Calculated properties

initially bare monoclinic HfO2(-111), after replacing 0.8 O per nm² by 2 F each, 1.31 nm² cell; r2SCAN+rVV10; ΔV_vac relative to the unmodified surface, referenced to the bulk-like potential in the slab interior 0.05 eV